Computed values

With r²SCAN+rVV10, we obtain for F2 on the chlorinated monoclinic HfO2 (-111) surface (Cl: 2.3 terminal, 6.9 bridging per nm²) (0.76 intact molecules per nm²) (remark: at best metastable, as a reacted form is lower in r2SCAN+rVV10) a d_min(F_ads-Cl_surf) of 2.27 Å and a maximum adsorption-induced F–F bond length change of 0.142 Å.